Simulation summary

SCAN gives NiZn₃ (space group I4/mmm) a R(589 nm) of 52.63 %, a real part of the complex refractive index at 589 nm of 3.337, a k at 589 nm of 3.061, a real part of the complex refractive index at 193 nm of 0.732 and a k at 193 nm of 2.066.
PBEsol gives PtAg₃ (space group Pm3̄m) a R(589 nm) of 60.36 %, a real part of the complex refractive index at 589 nm of 1.954, a k at 589 nm of 3.316 and a k at 193 nm of 1.351.
PBEsol predicts that Ir₂Co₂SiGe (space group P4mm) ((1+1) SL) has a R(589 nm) of 49.25 %, a real part of the complex refractive index at 589 nm of 3.385, a k at 589 nm of 2.730, a real part of the complex refractive index at 193 nm of 2.160 and a k at 193 nm of 2.101.
TASK gives Cd₂Ti₄SiC (space group P2/m) ((1+1) SL) a R(589 nm) of 52.07 %, a real part of the complex refractive index at 589 nm of 3.005, a k at 589 nm of 3.006, a real part of the complex refractive index at 193 nm of 1.340 and a k at 193 nm of 2.259.
r²SCAN predicts that yttrium diselenide (space group Immm) (remark: doubtful: the cell's symmetry or starting geometry may have kept it from a lower structure) has a R(589 nm) of 13.13 %, a real part of the complex refractive index at 589 nm of 2.026 and a k at 589 nm of 0.416.
r²SCAN gives HfZrRh₂Pd₂Ag₂ (space group Pmmm) ((2+2) SL) a R(589 nm) of 59.94 %, a real part of the complex refractive index at 589 nm of 5.636, a k at 589 nm of 3.498, a real part of the complex refractive index at 193 nm of 1.153 and a k at 193 nm of 2.001.
r²SCAN predicts that MgCdTe₂ (space group P4/mmm) ((1+1) SL) has a R(589 nm) of 33.71 %, a real part of the complex refractive index at 589 nm of 3.734, a k at 589 nm of 0.350 and a real part of the complex refractive index at 193 nm of 1.655.
PBEsol predicts that TaNbCo₈Cu₂ (space group P4̄m2) ((2+2) SL) has a R(589 nm) of 60.55 %, a real part of the complex refractive index at 589 nm of 3.258, a k at 589 nm of 3.861, a real part of the complex refractive index at 193 nm of 0.984 and a k at 193 nm of 2.410.
PBEsol predicts that Nb3Si (space group Pmmn) has a R(589 nm) of 58.88 %, a real part of the complex refractive index at 589 nm of 3.450, a k at 589 nm of 3.709, a real part of the complex refractive index at 193 nm of 1.490 and a k at 193 nm of 2.527.